First-principles data

1. Ni4As3Se5 (space group R3, rhombohedral), substitutional Pd impurity at the Ni site (Pd(Ni)) (next to 3 As and 3 Se), 1-in-8 replacement: PET-OMat-S (machine-learned potential) energy of substitution -0.1 eV
2. PbTiO3 (space group Pm), In substituting for Pb, 1 in 6: LDA (remark: doubtful: it includes the strain energy of another functional's geometry) energy of substitution 0.9 eV
3. face-centered cubic nickel, Co substitutional (Co(Ni)), 1-in-27 replacement: MACE-MPA-0 (machine-learned potential) energy of substitution 0.0 eV
4. HfPtSe2Te2 (space group P3m1, trigonal), substitutional Sb impurity at the Te site (Sb(Te)) (next to 3 Pt), 1-in-8 replacement: r2SCAN+D3(BJ) energy of substitution 0.4 eV
5. TaMoS2Se2 (space group P3m1, trigonal), substitutional Sc impurity at the Ta site (Sc(Ta)), 1-in-4 replacement: PET-OMAD-S (machine-learned potential) (remark: doubtful: it includes the strain energy of another functional's geometry) energy of substitution -0.3 eV
6. SiCO4 (space group P21, monoclinic), substitutional Al impurity at the C site (Al(C)), 1-in-4 replacement: PBEsol+D3 (remark: doubtful: it includes the strain energy of another functional's geometry) energy of substitution -3.4 eV
7. RuIr3O8 (space group Cmmm), Nb substituting for Ir (site 1 of 2), 1 in 6: r2SCAN energy of substitution -5.9 eV
8. gray antimony (Sb), Bi substitutional (Bi(Sb)), 1-in-32 replacement: rev-vdW-DF2 (remark: doubtful: it includes the strain energy of another functional's geometry) energy of substitution 0.0 eV